Calculated properties

* ordered Mg0.5Hg0.5S in P3m1, no. 156: HSE06 with spin–orbit coupling Seebeck coefficient S (undoped, DOS scattering, 900 K) -940 μV/K
* Ir3HfB4 in P6_3/m, no. 176: r2SCAN with spin–orbit coupling (remark: The undoped crystal's own electrons and holes change the coefficient by 10 μV/K or more up to 10²¹ per cm³ at 300 K, up to 10²¹ at 600 K and up to 10²¹ at 900 K, and the second set's often at heavier doping and lower temperature too. Those values, of which some even have their sign reversed, hang on the overlap, and on giving electrons and holes the same relaxation time. r2SCAN can close a real gap. HSE06 gives these bands no gap) Seebeck coefficient S (undoped, DOS scattering, 300 K) 26 μV/K, Seebeck coefficient S (undoped, DOS scattering, 600 K) 32 μV/K, Seebeck coefficient S (undoped, DOS scattering, 900 K) 30 μV/K